When interstitial O in amorphous In-Ga-Zn oxide (In:Ga:Zn = 2:1:1) (mean over sites) is calculated with HISS + transition-state theory with r²SCAN prefactors (remark: a learned potential made the glass; not checked against measurements; it may sooner change its charge at most sites; a lower hop is often missed), the log₁₀(k/s⁻¹) for the lowest-barrier hop of the excess oxide ion, q = -2, 100 °C is 0.1 and the log₁₀(k/s⁻¹) for the lowest-barrier hop of the excess oxide ion, q = -2, 250 °C is 3.9.
When the gas-phase oxidative addition of Si2H6 to CoH(PF3)3 to form CoH(SiH3)2(PF3)3 is calculated with ωB97M-V//ωB97X-D3(BJ) (remark: this method missed its lab check on activation energies), the ΔH‡(298 K) relative to separated reactants on the singlet surface is -23.8 kJ mol⁻¹.
When the transition state for hydrolysis of the Ti-O bond of the Ti(OH)3-OTi(OH)3 cluster model of TiO2 in water (2 further explicit waters, in pure water, hydrolysis; at this point: Ti-O breaks) is calculated with B3LYP-D4/C-PCM, the distance between the central Ti and the leaving O is 2.940 Å and the abs(ν_imag) is 55 cm⁻¹.
When zirconium dioxide (ZrO2) (P42/nmc) (tetragonal polymorph, stretched along [110] under uniaxial stress) is calculated with HSE06 on r²SCAN geometries (remark: the same calculation in r2SCAN missed its lab check; in r2SCAN an instability sets in before the peak), the theoretical tensile strength (estimated at the strain of the r2SCAN stress peak) is 104.7 GPa.